First-principles data

Task: estimate the harmonic transition-state theory on rev-vdW-DF2 result for CH₂OH* → HCHO* + H* on Al/Sc-terminated Al₃Sc(111) (remark: this method missed its lab check on barriers).
Answer: log₁₀ of the forward rate constant k_f (s⁻¹) at 200 °C 8.2, log₁₀ of the forward rate constant k_f (s⁻¹) at 300 °C 9.0, log₁₀ of the forward rate constant k_f (s⁻¹) at 400 °C 9.5 and log10 of the reverse rate constant in s⁻¹ at 300 °C, per site at unit coverages -1.5

Q: What does harmonic transition-state theory on r²SCAN+rVV10//rev-vdW-DF2 give for the decomposition of surface-bound HCN to surface-bound CH and nitrogen adatom on Ni(111) (remark: the same calculation in rev-vdW-DF2 missed its lab check on barriers)?
A: The log₁₀ of the forward rate constant k_f (s⁻¹) at 200 °C is -2.1, the log₁₀ of the forward rate constant k_f (s⁻¹) at 300 °C is 0.5, the log₁₀ of the forward rate constant k_f (s⁻¹) at 400 °C is 2.4, the log10 of the reverse rate constant in s⁻¹ at 300 °C, per site at unit coverages is 3.4 and the log₁₀ of the surface reaction probability per collision from the gas phase at 300 °C is -0.2.

Q: What does harmonic transition-state theory on r²SCAN+rVV10//rev-vdW-DF2 give for the H-elimination step cyclo[C(CHCH₃)CHCHCHCHCH]* → cyclo[C(CHCH₂)CHCHCHCHCH]* + H* on an Mo(321) slab (remark: the same calculation in rev-vdW-DF2 missed its lab check on barriers)?
A: The log₁₀ of the forward rate constant k_f (s⁻¹) at 200 °C is 10.3, the log₁₀ of the forward rate constant k_f (s⁻¹) at 300 °C is 10.7, the log₁₀ of the forward rate constant k_f (s⁻¹) at 400 °C is 11.0 and the log10 of the reverse rate constant in s⁻¹ at 300 °C, per site at unit coverages is 4.9.

Q: What does harmonic transition-state theory on optB88-vdW//rev-vdW-DF2 give for the reaction NH3* + Cl* → NH2* + HCl* on Mo/Si-terminated tetragonal MoSi2(110) (remark: the same calculation in rev-vdW-DF2 missed its lab check on barriers)?
A: The lg(k_f/s⁻¹) at 200 °C, site-normalised, unit coverages is -3.5, the lg(k_f/s⁻¹) at 300 °C, site-normalised, unit coverages is -0.9, the lg(k_f/s⁻¹) at 400 °C, site-normalised, unit coverages is 1.0 and the log10 of the reverse rate constant in s⁻¹ at 300 °C, per site at unit coverages is 10.1.

Q: What does harmonic transition-state theory on r²SCAN+rVV10//rev-vdW-DF2 give for the reaction CCN* → CN* + C* on Si-terminated CoSi2(111) (remark: the same calculation in rev-vdW-DF2 missed its lab check on barriers)?
A: The log₁₀ of the forward rate constant k_f (s⁻¹) at 200 °C is 2.2, the log₁₀ of the forward rate constant k_f (s⁻¹) at 300 °C is 4.1 and the log₁₀ of the forward rate constant k_f (s⁻¹) at 400 °C is 5.4.

Task: estimate the harmonic transition-state theory on optB88-vdW//rev-vdW-DF2 result for the surface reaction SiF₃CH₃(a) → CH₃(a) + SiF₃(a) on Si-terminated MnP-structured RhSi(011) (axes b < a < c) (remark: the same calculation in rev-vdW-DF2 missed its lab check on barriers).
Answer: log₁₀ of the forward rate constant k_f (s⁻¹) at 200 °C -5.4, log₁₀ of the forward rate constant k_f (s⁻¹) at 300 °C -2.4, log₁₀ of the forward rate constant k_f (s⁻¹) at 400 °C -0.3, log10 of the reverse rate constant in s⁻¹ at 300 °C, per site at unit coverages -8.6 and log₁₀ of the surface reaction probability per collision from the gas phase at 300 °C -14.5

Task: estimate the harmonic transition-state theory on rev-vdW-DF2 result for CH₃C(C)NC* → CH₂C(C)NC* + H* on Co/Si-terminated CoSi(100) (remark: this method missed its lab check on barriers).
Answer: log₁₀ of the forward rate constant k_f (s⁻¹) at 200 °C 6.5, log₁₀ of the forward rate constant k_f (s⁻¹) at 300 °C 7.6, log₁₀ of the forward rate constant k_f (s⁻¹) at 400 °C 8.3 and log10 of the reverse rate constant in s⁻¹ at 300 °C, per site at unit coverages 9.6

Task: estimate the harmonic transition-state theory on r²SCAN+rVV10//rev-vdW-DF2 result for decomposition of surface-bound Ru(cyclo-CH₂CHCHCHCHCH) to adsorbed Ru and adsorbed cyclo-CH₂CHCHCHCHCH on ruthenium (0001) (remark: the same calculation in rev-vdW-DF2 missed its lab check on barriers; the path may rise further; only an estimate, as no saddle converged).
Answer: log₁₀ of the forward rate constant k_f (s⁻¹) at 200 °C 3.9, log₁₀ of the forward rate constant k_f (s⁻¹) at 300 °C 5.4, log₁₀ of the forward rate constant k_f (s⁻¹) at 400 °C 6.4 and log10 of the reverse rate constant in s⁻¹ at 300 °C, per site at unit coverages 0.9